First-principles data

PBEsol gives the (010) surface plane of Pt-Cu-In compound Pt3Cu2In in Cmmm (thickness t = 6.0 Å) a N(E) within ~0.2 eV of EF of 0.457 states/eV per atom.
HSE06 predicts that a (100) film of lanthanum cobalt oxyphosphide (approx. thickness 10 Å, Y instead of the outermost La) (remark: doubtful) has a N(E) within ~0.2 eV of EF of 0.185 states/eV per atom.
r2SCAN+SOC gives the (010) surface plane of Ta-W-Mo compound Ta3W2Mo3 in Immm (thickness t = 4.5 Å) a N(E) within ~0.2 eV of EF of 1.094 states/eV per atom.
HSE12s predicts that the ordered Ba0.8Sr0.2Zn(110) surface in P4/mmm (thickness t = 11.2 Å) has a N(E) within ~0.2 eV of EF of 0.840 states/eV per atom.
HSE06 predicts that the ordered W1.5Mo0.5Cr(110) surface in P4/mmm (thickness t = 8.6 Å) has a N(E) within ~0.2 eV of EF of 0.589 states/eV per atom.
HSEsol predicts that the (110) surface plane of Au-Cu-Ga compound Au4CuGa2 in Pbam (thickness t = 10.9 Å) has a N(E) within ~0.2 eV of EF of 0.258 states/eV per atom.
LDA gives SnZr4C2Sb in P-6m2 a N(E) within ~0.2 eV of EF of 0.512 states/eV per atom.
HSE06 gives the (100) surface plane of Hf-Pt compound HfPt8 in I4/mmm (thickness t = 8.4 Å) (remark: doubtful) a N(E) within ~0.2 eV of EF of 0.723 states/eV per atom.
HSE06 predicts that lanthanum tin telluride (La5SnTe4) in I4/m has a N(E) within ~0.2 eV of EF of 0.468 states/eV per atom.
PBEsol gives the (11-20) surface of ZrNiSi in P63mc (4.0 Å film) a N(E) within ~0.2 eV of EF of 0.893 states/eV per atom.
r2SCAN+SOC gives Y4CTe2 in C2/m (remark: doubtful: the average over energy may be far from the value at the Fermi level itself, and can even change the other way) a N(E) within ~0.2 eV of EF of 0.522 states/eV per atom.
PBEsol predicts that the (10-10) surface plane of La-Ir-Ni-Zn compound La3IrNi2Zn3 in P-62m (thickness t = 18.5 Å) has a N(E) within ~0.2 eV of EF of 0.687 states/eV per atom.
r2SCAN+D3(BJ) gives the (010) surface of Y2PtGa2 in C2/m (8.5 Å film) (remark: doubtful: the cells may differ in a second way, such as a distortion that only some of them made, so their differences needn't come from the stated change) a N(E) within ~0.2 eV of EF of 0.564 states/eV per atom.
HSEsol predicts that a (10-11) film of Ti-Mo compound Ti4Mo3 (~11 Å thick ({433} of the parent cubic lattice), outermost Ti replaced by Hf) has a N(E) within ~0.2 eV of EF of 0.890 states/eV per atom.
HSE06 predicts that titanium vanadium carbide (Ti2V3C4) in C2/m has a N(E) within ~0.2 eV of EF of 0.314 states/eV per atom.
HSE06 gives the (001) surface plane of Mg-Y-Ag compound Mg4YAg in Pmma (thickness t = 15.3 Å) a N(E) within ~0.2 eV of EF of 0.504 states/eV per atom.
HSE06 predicts that the (110) surface plane of tantalum niobium tungsten silicide (TaNbWSi6) in Fmm2 (thickness t = 8.0 Å) has a N(E) within ~0.2 eV of EF of 0.310 states/eV per atom.
r2SCAN+SOC gives the (001) surface of V2Rh3 in Immm (13.7 Å film) a N(E) within ~0.2 eV of EF of 1.030 states/eV per atom.
HSE06 gives the (010) surface of Sr2Ni2Sn2N in C2/m (8.3 Å film) a N(E) within ~0.2 eV of EF of 0.490 states/eV per atom.
mBEEF gives the (10-11) surface plane of Rh-Pt-Sn compound RhPt2Sn4 in R-3m (thickness t = 7.2 Å) a N(E) within ~0.2 eV of EF of 0.459 states/eV per atom.
HSE06 gives the (100) surface of ZrNbGa in P4/nmm (9.6 Å film) a N(E) within ~0.2 eV of EF of 0.646 states/eV per atom.
PBEsol gives the (010) surface plane of platinum nickel silicide (Pt6Ni5Si) in Cmmm (thickness t = 11.5 Å) a N(E) within ~0.2 eV of EF of 1.364 states/eV per atom, a DOS spin polarization near EF of -42.21 % and a largest atomic spin magnetic moment of 0.730 Bohr magnetons.
PBEsol predicts that the (110) surface plane of Y-Co-Zn compound Y2CoZn in P4/mmm (thickness t = 7.2 Å) (remark: doubtful) has a N(E) within ~0.2 eV of EF of 0.980 states/eV per atom.
HSE06 predicts that the (10-10) surface plane of Y-Ru-Al-Sn compound Y3RuAl3Sn2 in P-62m (thickness t = 18.6 Å) has a N(E) within ~0.2 eV of EF of 0.258 states/eV per atom.
rVV10 gives a sheet of iron nickel telluride (Fe2NiTe2) in Ibam (N = 2 layers) a N(E) within ~0.2 eV of EF of 0.878 states/eV per atom, a DOS spin polarization near EF of -38.34 % and a largest atomic spin magnetic moment of 2.388 Bohr magnetons.
HSE06 gives the (110) surface of TiNb in Pm-3m (9.1 Å film) a N(E) within ~0.2 eV of EF of 1.111 states/eV per atom.
LDA gives the (11-20) surface plane of Co-Ni-Cu compound CoNi2Cu in R-3m (thickness t = 3.7 Å) a N(E) within ~0.2 eV of EF of 2.883 states/eV per atom and a largest atomic spin magnetic moment of 0.000 Bohr magnetons.
PBEsol gives the Ti2BN(001) surface in Cmcm (thickness t = 4.5 Å) a N(E) within ~0.2 eV of EF of 0.545 states/eV per atom.
BEEF-vdW gives the (100) surface plane of lanthanum ruthenium nickel arsenide (LaRuNiAs2) in P4/nmm (thickness t = 6.4 Å) a N(E) within ~0.2 eV of EF of 0.767 states/eV per atom.
r2SCAN predicts that the (100) surface of FePdP in P4/nmm (7.2 Å film) has a N(E) within ~0.2 eV of EF of 0.589 states/eV per atom and a largest atomic spin magnetic moment of 2.628 Bohr magnetons.
HISS predicts that the (110) surface of Heusler ScCu2Ga in Fm-3m (8.6 Å film) has a N(E) within ~0.2 eV of EF of 0.345 states/eV per atom.
HISS+SOC predicts that the (110) surface plane of Ca-Mg-La-Ag compound CaMgLaAg in P4mm (thickness t = 5.3 Å) has a N(E) within ~0.2 eV of EF of 0.622 states/eV per atom.